We ran LAK on r2SCAN geometries on a Ga atom (bonded to 4 O; 3.74 Å from the defect) at an O vacancy holding one H (charge +1; as H on metal; the missing O was bonded to 2 Ga and 1 Zn; nearest metals Ga at 2.1 Å, Zn at 2.4 Å, Ga at 2.5 Å, Ga at 2.6 Å and Zn at 3.2 Å) in gallium zinc oxide (amorphous, 2 Ga per 1 Zn) (remark: such values missed their lab check; a learned potential made the glass; the sign means little, as η is near 1) and found that its ⁷¹Ga quadrupole coupling C_Q (eQV_zz/h) is 19.2 MHz.
When a Ga atom (bonded to 4 O; 3.66 Å from the defect) at an O vacancy holding one H (charge -1; as H on metal; the missing O was bonded to 2 In and 2 Ga; nearest metals Ga at 1.6 Å, In at 2.1 Å, Ga at 2.2 Å, In at 2.8 Å and Zn at 3.4 Å) in non-crystalline In–Ga–Zn oxide with [In]:[Ga]:[Zn] = 3:2:1 is calculated with LAK on r2SCAN geometries (remark: such values missed their lab check; a learned potential made the glass; it may ionize in a larger cell; metals trap two of the electrons, and in HSE06 such forms are almost never as stable as charge +1), the ⁷¹Ga quadrupole coupling C_Q (eQV_zz/h) is 19.8 MHz.
We ran DFT (r2SCAN) on a Ga atom (bonded to 4 O; 3.41 Å from the defect) at an O vacancy holding two H (charge 0; as two H on metals; the missing O was bonded to 3 In and 1 Zn; nearest metals Zn at 2.3 Å, In at 2.3 Å, In at 2.4 Å, In at 2.5 Å and In at 3.0 Å) in non-crystalline In–Ga–Zn oxide with [In]:[Ga]:[Zn] = 1:3:6 (remark: such values missed their lab check; a learned potential made the glass) and found that its ⁷¹Ga quadrupole coupling C_Q (eQV_zz/h) is -19.2 MHz and its electric field gradient asymmetry parameter is 0.51.
When a Ga atom (bonded to 4 O; to 5 O without the defect; 2.60 Å from the defect) at an O vacancy with one H 3.1 Å away (charge -1; as H on metal; the missing O was bonded to 1 In, 2 Ga and 1 Zn; the metals nearest to the vacant site are Zn at 1.6 Å, In at 2.0 Å, Ga at 2.3 Å, In at 3.2 Å and Ga at 3.4 Å) in low-density amorphous InGaZnO4 (5.24 g/cm³) is calculated with DFT (r2SCAN) (remark: such values missed their lab check; a learned potential made the glass; it may ionize in a larger cell; metals trap two of the electrons, and in HSE06 such forms are almost never as stable as charge +1; the sign means little, as η is near 1), the ⁷¹Ga quadrupole coupling C_Q (eQV_zz/h) is -20.7 MHz and the electric field gradient asymmetry parameter is 0.90.
When a Ga atom (bonded to 4 O; 3.54 Å from the defect) at an O vacancy with one H 2.6 Å away (charge -1; as H on metal; the missing O was bonded to 1 In and 2 Ga; the metals nearest to the vacant site are Ga at 1.4 Å, In at 1.9 Å, Ga at 2.1 Å, Zn at 3.1 Å and Ga at 3.4 Å) in amorphous In-Ga-Zn oxide (In:Ga:Zn = 1:4:1) is calculated with DFT (r2SCAN) (remark: such values missed their lab check; a learned potential made the glass; metals trap two of the electrons, and in HSE06 such forms are almost never as stable as charge +1), the ⁷¹Ga quadrupole coupling C_Q (eQV_zz/h) is -18.3 MHz and the electric field gradient asymmetry parameter is 0.42.
When a Ga atom (bonded to 5 O; 3.24 Å from the defect) at an O vacancy (charge +2; the missing O was bonded to 3 Ga; nearest metals Ga at 1.8 Å, Ga at 2.5 Å, Ga at 2.5 Å, Ga at 2.5 Å and Ga at 3.1 Å) in Ga2O3 with an amorphous structure is calculated with HSE06 on r2SCAN geometries (remark: such values missed their lab check; a learned potential made the glass; includes a lasting rearrangement of the glass; the sign means little, as η is near 1), the ⁷¹Ga quadrupole coupling C_Q (eQV_zz/h) is 16.2 MHz.
We ran HSE06 on r2SCAN geometries on a Ga atom (neighbours O at 1.89, 1.90, 1.92 and 1.92 Å; H at 1.74 Å; nearest metal In at 2.97 Å; 1.74 Å from the defect) at interstitial H (charge -1; as H on metal; nearest metals Ga at 1.7 Å, In at 1.9 Å, Ga at 2.9 Å, Ga at 3.0 Å and In at 3.5 Å) in indium gallium oxide (amorphous, 1 In per 1 Ga) (remark: such values missed their lab check; a learned potential made the glass; usually not the lowest form at this charge) and found that its ⁷¹Ga quadrupole coupling C_Q (eQV_zz/h) is 10.2 MHz and its electric field gradient asymmetry parameter is 0.33.
We ran DFT (r2SCAN) on a Ga atom (bonded to 4 O at 1.82 to 1.89 Å) in non-crystalline In–Ga–Zn oxide with [In]:[Ga]:[Zn] = 2:3:1 (quenched sample no. 3, free of defects) (remark: such values missed their lab check; a learned potential made the glass) and found that its ⁷¹Ga quadrupole coupling C_Q (eQV_zz/h) is 16.5 MHz and its electric field gradient asymmetry parameter is 0.88.
When a Ga atom (bonded to 5 O; 3.82 Å from the defect) at interstitial H (charge -1; as a hydroxyl; nearest metals Zn at 2.5 Å, Ga at 2.5 Å, Ga at 2.5 Å, Ga at 2.6 Å and Ga at 2.8 Å) in gallium zinc oxide (amorphous, 5 Ga per 1 Zn) is calculated with HSE06 on r2SCAN geometries (remark: such values missed their lab check; a learned potential made the glass; metals trap two of the electrons; includes a lasting rearrangement of the glass), the ⁷¹Ga quadrupole coupling C_Q (eQV_zz/h) is 11.6 MHz.
When a Ga atom (neighbours O at 1.82, 1.88 and 1.94 Å; H at 1.55 Å; nearest metal In at 2.75 Å; 1.55 Å from the defect) at interstitial H (charge -1; as H on metal; nearest metals Ga at 1.6 Å, In at 2.3 Å, In at 3.0 Å, Ga at 3.4 Å and In at 3.5 Å) in indium gallium oxide (amorphous, 3 In per 1 Ga) is calculated with DFT (r2SCAN) (remark: such values missed their lab check; a learned potential made the glass; usually not the lowest form at this charge; includes a lasting rearrangement of the glass), the ⁷¹Ga quadrupole coupling C_Q (eQV_zz/h) is -25.5 MHz and the electric field gradient asymmetry parameter is 0.53.
When a Ga atom (bonded to 4 O at 1.84 to 1.89 Å) in gallium zinc oxide (amorphous, 1 Ga per 1 Zn) (quenched sample no. 5, free of defects) is calculated with DFT (r2SCAN) (remark: such values missed their lab check; a learned potential made the glass), the ⁷¹Ga quadrupole coupling C_Q (eQV_zz/h) is 35.3 MHz and the electric field gradient asymmetry parameter is 0.17.
When a Ga atom (bonded to 4 O; to 5 O without the defect; 2.20 Å from the defect) at an O vacancy (charge +2; the missing O was bonded to 4 Ga; nearest metals Ga at 2.2 Å, Ga at 2.3 Å, Ga at 3.1 Å, Ga at 3.1 Å and Ga at 3.1 Å) in indium gallium oxide (amorphous, 1 In per 5 Ga) is calculated with DFT (r2SCAN) (remark: such values missed their lab check; a learned potential made the glass; includes a lasting rearrangement of the glass), the ⁷¹Ga quadrupole coupling C_Q (eQV_zz/h) is 10.2 MHz and the electric field gradient asymmetry parameter is 0.85.